Simulation summary

crystal & symmetry & case & theory & calculated ε(lowest unoccupied) − ε(highest occupied) [eV] & net spin magnetisation per cell [μB] & largest on-site spin moment [μB] \\
\hline
ClO3PbV & Pnma, no. 62 & neutral Pb self-interstitial, 48-atom simulation cell & DD-RSH-CAM & 3.723 & 2 & 0.830 \\